According to TM, WRuAl in I4mm, No. 107 has a basal-plane resistivity scaling figure of merit (ρ_0λ) of 12.88 10⁻¹⁶ Ω m² and a ρλ along the c-axis of 10.73 10⁻¹⁶ Ω m². According to PBEsol, InZn in I41/amd has a basal-plane resistivity scaling figure of merit (ρ_0λ) of 6.947 10⁻¹⁶ Ω m² and a ρλ along the c-axis of 5.534 10⁻¹⁶ Ω m². At the PBEsol level, MgLaNi₂Si₂ in P3̄m1, No. 164 shows a basal-plane resistivity scaling figure of merit (ρ_0λ) of 10.34 10⁻¹⁶ Ω m², a ρλ along the c-axis of 18.55 10⁻¹⁶ Ω m², a Poisson's ratio (Hill) of 0.266, a speed of sound (longitudinal, polycrystalline) of 5.841 km/s, an isotropic aggregate V_S of 3.299 km/s and a Debye temperature from elastic wave velocities of 428.4 K. According to PBEsol, ScRuCoP₂ in I4̄m2, No. 119 has a basal-plane resistivity scaling figure of merit (ρ_0λ) of 16.09 10⁻¹⁶ Ω m², a ρλ along the c-axis of 9.399 10⁻¹⁶ Ω m², a Poisson's ratio (Hill) of 0.286, a speed of sound (longitudinal, polycrystalline) of 7.086 km/s, an isotropic aggregate V_S of 3.881 km/s and a Debye temperature from elastic wave velocities of 542.3 K. According to PBEsol, TiAu in P4/mmm has a basal-plane resistivity scaling figure of merit (ρ_0λ) of 4.964 10⁻¹⁶ Ω m² and a ρλ along the c-axis of 7.761 10⁻¹⁶ Ω m². According to r²SCAN, ZrAgSn in I4mm, No. 107 (cell parameters taken from ZrAgAl) has a basal-plane resistivity scaling figure of merit (ρ_0λ) of 10.55 10⁻¹⁶ Ω m² and a ρλ along the c-axis of 22.57 10⁻¹⁶ Ω m². At the PBEsol level, MoPd₅ in P6̄2m, No. 189 shows a basal-plane resistivity scaling figure of merit (ρ_0λ) of 12.53 10⁻¹⁶ Ω m², a ρλ along the c-axis of 12.85 10⁻¹⁶ Ω m², a Poisson's ratio (Hill) of 0.370, a speed of sound (longitudinal, polycrystalline) of 5.149 km/s, an isotropic aggregate V_S of 2.337 km/s and a Debye temperature from elastic wave velocities of 321.5 K. At the PBEsol level, Hf₂AuC in R3m, No. 160 (cell parameters taken from Nb₂AuC) shows a basal-plane resistivity scaling figure of merit (ρ_0λ) of 7.130 10⁻¹⁶ Ω m² and a ρλ along the c-axis of 20.73 10⁻¹⁶ Ω m². According to PBEsol, PdGe in P4/nmm has a basal-plane resistivity scaling figure of merit (ρ_0λ) of 18.52 10⁻¹⁶ Ω m² and a ρλ along the c-axis of 13.95 10⁻¹⁶ Ω m². According to PBEsol, Ca₄PdZn in P4/mmm, No. 123 has a basal-plane resistivity scaling figure of merit (ρ_0λ) of 21.78 10⁻¹⁶ Ω m², a ρλ along the c-axis of 17.20 10⁻¹⁶ Ω m², a Poisson's ratio (Hill) of 0.252, a speed of sound (longitudinal, polycrystalline) of 4.049 km/s, an isotropic aggregate V_S of 2.331 km/s and a Debye temperature from elastic wave velocities of 253.9 K. According to r²SCAN, Ni₂CuAl in P4/mmm, No. 123 has a basal-plane resistivity scaling figure of merit (ρ_0λ) of 23.12 10⁻¹⁶ Ω m² and a ρλ along the c-axis of 12.67 10⁻¹⁶ Ω m². At the r²SCAN level, BaPtGa₂ in R3̄m, No. 166 shows a basal-plane resistivity scaling figure of merit (ρ_0λ) of 9.601 10⁻¹⁶ Ω m² and a ρλ along the c-axis of 27.53 10⁻¹⁶ Ω m².